Computed values

* pyrochlore Y2Ti2O7, (110) face: DFT (r2SCAN) valence band maximum below the vacuum level 5.9 eV
* beta-HfNBr (R-3m), (0001) surface: r²SCAN+D4 valence band maximum below the vacuum level 6.5 eV